{"formula": "ordered Rb2K4Sb0.5As0.5Bi", "sg": "Imm2, orthorhombic", "xc": "DFT (PBEsol)", "formation enthalpy [eV/atom]": -0.34}
{"formula": "Hf2ZrTiSe8", "sg": "P2", "xc": "SOGGA", "remark": "doubtful: it includes the strain energy of another functional's geometry", "formation enthalpy [eV/atom]": -1.24}
{"formula": "rhodium germanide RhGe4", "sg": "P3_121, trigonal", "xc": "optPBE-vdW", "remark": "doubtful: it includes the strain energy of another functional's geometry", "formation enthalpy [eV/atom]": -0.13}
{"formula": "SrScHfPt2 intermetallic", "sg": "I-4m2, tetragonal", "xc": "MACE-MPA-0 (machine-learned potential)", "formation enthalpy [eV/atom]": -0.94}